Calculated properties

1T-titanium diselenide, at 2 GPa | PBEsol (remark: doubtful: it includes the strain energy of another functional's geometry) | enthalpy relative to the P42/nmc structure -349.4 meV/atom